Computed values

Within DFT (PBEsol), hafnium at a substitutional site (Hf_Ir) in fcc iridium [Fm-3m, #225] (remark: this method missed its lab check) is found to have a relaxation volume ΔV_rel of 4.4 Å3, a formation energy sensitivity to equibiaxial tensile strain in the (111) plane, ∂E_form/∂ε of -160 meV/% and a dE_f/dε (uniaxial stress ∥ [100], tensile ε > 0) of -46 meV/%.
The manganese–vacancy complex (Mn_Ti–V_Ti) in C54 titanium disilicide (ground-state configuration along the migration path) was studied in DFT (PBEsol) (remark: a rival form or path lies close; not checked against measurements), where its relaxation volume ΔV_rel equals -12.5 Å3.
The boron–carbon complex (B_Si–C_Si) in beta-silicon nitride (ground-state configuration in each charge state) was studied in DD-r²SCAN (remark: not checked against measurements), where its defect relaxation volume in charge state +1 at EF = E_VBM equals -10.2 Å3 and its relaxation volume of the defect with charge +1, electron chemical potential at the CBM equals -7.9 Å3.
Within r2SCAN meta-GGA, silicon incorporated on the indium sublattice (Si_In) in CuAu-I ordered In0.5Ga0.5As [P-4m2, #115] (atomically ordered alloy, global-minimum geometry for each charge state q) (remark: not checked against measurements) is found to have a defect relaxation volume in charge state +1 at EF = E_VBM of -13.0 Å3, a relaxation volume of the defect with charge +1, electron chemical potential at the CBM of 2.4 Å3, a change in formation energy per unit tensile biaxial strain in the (001) plane for charge state +1 with the Fermi level at the valence band maximum of 2 meV/% and a strain derivative of the defect formation energy, dE_f/dε, for uniaxial tensile stress along [100] (tetragonal cell axes), q = +1, EF at the VBM of 1 meV/%.
Within DD-r²SCAN, the silicon–oxygen complex (Si_Hf–O_i) in ordered Hf0.5Zr0.5O2 [Pc, #7] (atomically ordered alloy, global-minimum geometry for each charge state q) (remark: not checked against measurements) is found to have an Ω_rel at q = 0 of 3.7 Å3, a formation energy sensitivity to equibiaxial tensile strain in the (001) plane for the defect with charge 0, ∂E_form/∂ε of -197 meV/% and a ∂E_form/∂ε for [100] uniaxial loading with free lateral relaxation, tensile strain positive, charge 0 of -39 meV/%.
Scandium at a substitutional site (Sc_Si) in diamond cubic silicon (ground-state configuration in each charge state) was studied in DD-r²SCAN, where its Ω_rel at q = 0 equals 12.9 Å3, its formation energy sensitivity to equibiaxial tensile strain in the (001) plane for the defect with charge 0, ∂E_form/∂ε equals -101 meV/%, its dE_f/dε for uniaxial stress ∥ [110] (ε > 0 in tension, q = 0, min. over orientations) equals -52 meV/% and its dE_f/dε for uniaxial stress ∥ [110] (ε > 0 in tension, q = 0, max. over orientations) equals -43 meV/%.
Within r2SCAN meta-GGA, chlorine incorporated on the oxygen sublattice (Cl_O) in bixbyite yttrium oxide (ground-state configuration in each charge state) (remark: not checked against measurements) is found to have a defect relaxation volume in charge state +1 at EF = E_VBM of 11.8 Å3, a relaxation volume of the defect with charge +1, electron chemical potential at the CBM of 16.2 Å3, a lowest (most negative or least positive) strain derivative of the formation energy among defect orientations, (001) biaxial tension, charge state +1, Fermi level at the valence band maximum of -134 meV/%, a (dE_f/dε_∥)_max over orientations, (001) biaxial strain, tension positive, q = +1, EF = E_VBM of -74 meV/%, a strain derivative of the defect formation energy for uniaxial stress along [110] (tensile strain positive), charge state +1, EF at the VBM, minimum over defect orientations of -107 meV/% and a formation energy change per unit tensile strain under [110] uniaxial stress, highest value over orientations, q = +1, EF at the valence band maximum of 10 meV/%.
Indium incorporated on the silicon sublattice (In_Si) in 4H-silicon carbide (ground-state configuration in each charge state) was studied in HSE06 hybrid DFT (remark: not checked against measurements), where its Ω_rel at q = 0 equals 10.2 Å3, its formation energy sensitivity to equibiaxial tensile strain in the (001) plane for the defect with charge 0, ∂E_form/∂ε equals -238 meV/%, its dE_f/dε for uniaxial stress ∥ [100] (ε > 0 in tension, q = 0, min. over orientations) equals -136 meV/% and its dE_f/dε for uniaxial stress ∥ [100] (ε > 0 in tension, q = 0, max. over orientations) equals -74 meV/%.